Relaxed structures from a DFT study of N on P's site next to a vacancy of P in InP (F-43m)

They can include metastable forms, forms that only their symmetry keeps from distorting, and reference structures, such as a clean host or a free molecule. Many lattices were held, and may come from another functional. Learned potentials proposed many of the starting structures, and made any amorphous part.

A supercell with the defect (108 In, 1 N and 106 P atoms, charge -1), relaxed in r2SCAN:
215
Lattice="0 0 17.7201 0 17.7203 0 -17.7203 0 0" pbc="T T T"
In -14.793 2.905 0.014
In -8.895 2.966 0
In -11.843 5.914 0.006
In -5.861 5.899 0.005
In -0.004 5.892 0.021
In -8.835 8.847 0.004
In -2.889 8.923 0.021
In -5.886 11.848 0.017
In -8.865 14.765 0.012
In -11.858 17.67 0.011
In -14.857 14.556 0.113
In -17.55 12.065 0.173
In -2.972 15.196 0.392
In -17.645 17.241 0.387
N -16.159 13.293 1.417
P -16.238 1.402 1.502
P -10.366 1.459 1.468
P -4.475 1.473 1.466
P -13.309 4.411 1.478
P -1.473 4.393 1.474
P -7.398 4.452 1.468
P -16.25 7.392 1.476
P -10.367 7.41 1.478
P -4.387 7.411 1.469
P -7.371 10.345 1.479
P -13.345 10.398 1.475
P -1.397 10.438 1.467
P -10.343 13.282 1.48
P -4.425 13.338 1.493
P -13.348 16.178 1.477
P -7.388 16.244 1.479
In -17.437 14.904 2.411
In -3.001 17.363 2.55
In -14.933 12.007 2.749
In -0.033 2.864 2.95
In -5.926 2.958 2.948
In -14.801 5.885 2.948
In -2.936 5.894 2.935
In -11.874 8.891 2.943
In -0.007 8.889 2.943
In -8.871 17.717 2.946
In -14.719 0.003 3.012
In -11.797 2.969 2.957
In -8.862 5.944 2.95
In -5.87 8.882 2.95
In -8.88 11.794 2.955
In -2.901 11.89 2.953
In -5.952 14.733 2.989
In -11.823 14.768 2.96
P -1.582 1.256 4.209
P -1.311 13.494 4.162
P -16.239 10.428 4.34
P -7.4 1.481 4.431
P -16.278 4.387 4.411
P -4.416 4.416 4.415
P -10.328 4.457 4.435
P -13.327 7.384 4.418
P -7.354 7.399 4.427
P -1.471 7.388 4.415
P -10.361 10.322 4.431
P -4.386 10.375 4.411
P -13.351 13.281 4.363
P -16.223 16.179 4.369
P -10.339 16.241 4.437
P -4.443 16.238 4.392
P -13.246 1.497 4.461
P -7.425 13.26 4.459
In -2.928 2.831 5.781
In -14.8 8.916 5.85
In -0.018 11.928 5.774
In -2.879 14.77 5.777
In -0.023 17.678 5.784
In -11.789 0.004 5.935
In -14.782 2.947 5.906
In -8.857 2.969 5.917
In -11.834 5.924 5.9
In -5.876 5.907 5.903
In -0.009 5.889 5.889
In -8.85 8.867 5.903
In -2.932 8.883 5.894
In -11.866 11.817 5.862
In -5.881 11.819 5.903
In -14.754 14.775 5.896
In -8.882 14.757 5.928
In -5.899 17.714 5.883
P -16.286 1.442 7.325
P -1.499 4.37 7.317
P -16.258 7.407 7.344
P -1.442 10.401 7.317
P -4.368 13.316 7.32
P -1.468 16.236 7.342
P -10.319 1.489 7.412
P -4.415 1.465 7.362
P -13.307 4.437 7.382
P -7.362 4.439 7.388
P -10.337 7.389 7.38
P -4.401 7.395 7.38
P -13.315 10.342 7.372
P -7.363 10.34 7.383
P -16.251 13.298 7.358
P -10.377 13.273 7.378
P -13.283 16.244 7.393
P -7.377 16.238 7.379
In -0.008 2.935 8.83
In -14.792 5.926 8.846
In -2.929 5.885 8.838
In -11.826 8.871 8.849
In -0.014 8.884 8.83
In -8.854 11.82 8.849
In -2.932 11.83 8.831
In -5.867 14.763 8.83
In -0.004 14.772 8.839
In -14.799 17.718 8.835
In -2.935 17.702 8.837
In -8.834 0.001 8.877
In -11.831 2.959 8.867
In -5.874 2.952 8.854
In -8.852 5.914 8.859
In -5.881 8.868 8.867
In -14.799 11.816 8.851
In -11.828 14.758 8.879
P -13.325 1.476 10.328
P -7.349 1.479 10.349
P -1.471 1.465 10.335
P -16.266 4.43 10.328
P -10.336 4.434 10.337
P -4.401 4.428 10.345
P -13.302 7.388 10.333
P -7.367 7.389 10.338
P -1.47 7.388 10.344
P -16.266 10.338 10.344
P -10.334 10.34 10.332
P -4.395 10.353 10.335
P -13.319 13.282 10.346
P -7.349 13.288 10.328
P -1.472 13.299 10.337
P -16.253 16.24 10.336
P -10.33 16.238 10.339
P -4.413 16.24 10.337
In -14.801 2.943 11.828
In -2.93 2.945 11.836
In -8.845 2.959 11.81
In -11.824 5.907 11.813
In -5.88 5.918 11.816
In -14.79 8.853 11.817
In -8.847 8.869 11.814
In -11.822 11.812 11.812
In -5.861 11.827 11.835
In -0.009 11.825 11.836
In -14.797 14.758 11.833
In -8.843 14.759 11.812
In -2.937 14.777 11.835
In -11.833 17.717 11.796
In -5.873 17.718 11.837
In -0.007 17.704 11.832
In -0.012 5.889 11.853
In -2.922 8.9 11.85
P -16.249 1.445 13.327
P -10.357 1.487 13.268
P -4.391 1.465 13.328
P -13.313 4.433 13.289
P -7.365 4.438 13.289
P -16.271 7.407 13.326
P -10.331 7.383 13.286
P -4.396 7.388 13.303
P -13.297 10.326 13.287
P -7.354 10.339 13.29
P -16.272 13.295 13.332
P -10.34 13.286 13.294
P -4.388 13.299 13.342
P -13.288 16.228 13.287
P -7.379 16.245 13.296
P -1.474 16.244 13.328
P -1.441 4.364 13.364
P -1.494 10.419 13.377
In -8.89 0.002 14.748
In -11.829 2.957 14.767
In -5.888 2.959 14.771
In -14.801 5.892 14.78
In -8.842 5.916 14.771
In -2.925 5.897 14.785
In -11.822 8.845 14.767
In -5.864 8.882 14.781
In -0.002 8.923 14.821
In -14.767 11.8 14.773
In -8.848 11.808 14.762
In -11.832 14.753 14.789
In -5.899 14.773 14.79
In -0.028 14.767 14.846
In -14.763 17.678 14.799
In -2.917 0.006 14.855
In -0.024 2.814 14.901
In -2.881 11.961 14.952
P -13.288 1.465 16.247
P -7.433 1.509 16.212
P -10.356 4.454 16.237
P -13.322 7.388 16.245
P -7.344 7.381 16.247
P -10.315 10.308 16.232
P -7.389 13.289 16.249
P -10.344 16.237 16.245
P -16.259 4.399 16.264
P -4.384 4.397 16.261
P -1.462 7.394 16.263
P -16.272 10.433 16.317
P -4.399 10.372 16.269
P -13.29 13.252 16.27
P -16.175 16.152 16.291
P -4.453 16.259 16.273
P -1.352 1.231 16.479
P -1.503 13.527 16.544
In -5.959 0.039 17.686
In -2.913 2.859 17.718
In -14.786 8.89 17.717
In -11.789 11.779 17.712
